With DFT (LDA), we obtain for a thin film exposing the (110) face of aluminum selenide (Al2Se3) (thickness t ≈ 7 Å) a valence band maximum below the vacuum level of 6.3 eV.

Calculations on Al substituting for Ga in Sr2Au6Ga3 in R-3c (1 in 12) with SCAN+rVV10 yield a DOS near E_F (about ±0.4 eV) of 0.319 states/eV per atom.

With DFT-HSE06, we obtain for the (100) surface of CaAu2GaGe in P4/nmm (4.3 Å film) a WF of 3.7 eV.

Calculations on the (100) surface of K3InBr4 in I4/mmm (t_film = 6.5 Å) with DFT-HSE06 yield a nearest-neighbor distance averaged over all atoms of 3.210 angstrom, a geometric slab thickness excluding atomic radii of 3.478 angstrom and a minimum interatomic distance of 3.092 angstrom.

With DFT-HSE06, we obtain for the (110) surface of Ru4NiAl5 in P4/mmm (t_film = 8.4 Å) a theoretical E_gap of 0.0 eV.

Calculations on Ag7Cu in I4/mmm with DFT-r2SCAN yield a length of lattice vector a of 4.071 angstrom and a lattice constant c of 16.00 angstrom.

Calculations on In5Ga3P8 in R3m with DFT-HSE06 yield a theoretical maximum gap around the Fermi energy of 1.418 eV and a theoretical electronic gap between occupied and empty levels of 1.418 eV.

Calculations on Ti6Rh7Al16 in Fm-3m with rev-vdW-DF2 yield a DOS near E_F (about ±0.4 eV) of 0.546 states/eV per atom.

Calculations on In3GaP3Sb in Amm2 with DFT-r2SCAN yield a Voigt–Reuss–Hill shear modulus of 34.11 GPa, a modulus of elasticity (Hill average) of 86.87 GPa, an isotropic Poisson ratio (VRH) of 0.274, an empirically estimated Vickers hardness of 5.150 GPa, a polycrystalline P-wave velocity of 4.709 km/s and a transverse elastic wave velocity in the polycrystal of 2.629 km/s.

With PET-OMAD-S (machine-learned potential), we obtain for Li3Ag4Au4 in Cm a volume per atom of 16 A^3/atom.

With SOGGA, we obtain for Sc substituting for Pt (11-fold site) in Pt2Si in P31m (1 in 18) a DOS near E_F (about ±0.4 eV) of 0.217 states/eV per atom.

Calculations on the (110) surface of Pt4Ag5 in I4/mmm (t_film = 12.0 Å) with DFT-PBEsol yield a WF of 5.4 eV.